Computed values

DFT (r2SCAN) run on In8Sn3 (space group #12) finished: mean Bader charge on indium atoms = 0.06 e, mean Bader charge on tin atoms = -0.16 e
DFT (r2SCAN) run on BaMg2Au2Ga2 (space group R-3m) finished: mean Bader charge on barium atoms = 1.26 e, mean Bader charge on magnesium atoms = 1.55 e, mean Bader charge on gold atoms = -2.01 e, mean Bader charge on gallium atoms = -0.17 e
DFT (r2SCAN) run on SrCu2GeS4 (space group #31) finished: mean Bader charge on strontium atoms = 1.57 e, mean Bader charge on copper atoms = 0.51 e, mean Bader charge on germanium atoms = 1.39 e, mean Bader charge on sulfur atoms = -1.00 e
DFT (r2SCAN) run on ScMnCoSi2 (space group #119) finished: mean Bader charge on scandium atoms = 1.60 e, mean Bader charge on manganese atoms = 0.29 e, mean Bader charge on cobalt atoms = -0.47 e, mean Bader charge on silicon atoms = -0.71 e
r²SCAN+rVV10 run on C8H12N2NiO4S (space group #26) finished: mean Bader charge on nitrogen atoms = -1.13 e, mean Bader charge on hydrogen atoms = 0.18 e, mean Bader charge on nickel atoms = 1.29 e, mean Bader charge on carbon atoms = 0.05 e, mean Bader charge on oxygen atoms = -1.40 e, mean Bader charge on sulfur atoms = 4.05 e
DFT (r2SCAN) run on RbScCr2O8 (space group #12) finished: mean Bader charge on rubidium atoms = 0.92 e, mean Bader charge on scandium atoms = 2.18 e, mean Bader charge on chromium atoms = 2.22 e, mean Bader charge on oxygen atoms = -0.94 e
DFT (r2SCAN) run on Ba2RhAu3In4 (space group #115) finished: mean Bader charge on barium atoms = 1.32 e, mean Bader charge on rhodium atoms = -0.79 e, mean Bader charge on gold atoms = -1.08 e, mean Bader charge on indium atoms = 0.35 e
DFT (r2SCAN) run on Y3Al4Si6 (space group #164) finished: mean Bader charge on yttrium atoms = 1.62 e, mean Bader charge on aluminum atoms = 1.86 e, mean Bader charge on silicon atoms = -2.05 e
DFT (r2SCAN) run on cubic pyrochlore Bi2Ti2O7 finished: mean Bader charge on bismuth atoms = 2.03 e, mean Bader charge on titanium atoms = 2.38 e, mean Bader charge on oxygen atoms = -1.26 e
DFT (r2SCAN) run on Ba3Sc2Cr2As2O5 (space group I4/mmm) finished: mean Bader charge on barium atoms = 1.47 e, mean Bader charge on scandium atoms = 2.02 e, mean Bader charge on chromium atoms = 0.77 e, mean Bader charge on arsenic atoms = -1.45 e, mean Bader charge on oxygen atoms = -1.42 e
DFT (r2SCAN) run on Y2Zn3Ga2 (space group #12) finished: mean Bader charge on yttrium atoms = 1.57 e, mean Bader charge on zinc atoms = -0.48 e, mean Bader charge on gallium atoms = -0.85 e
r²SCAN+U run on CaCu(CO3)2 (space group #2) finished: mean Bader charge on calcium atoms = 1.67 e, mean Bader charge on copper atoms = 1.33 e, mean Bader charge on carbon atoms = 2.37 e, mean Bader charge on oxygen atoms = -1.29 e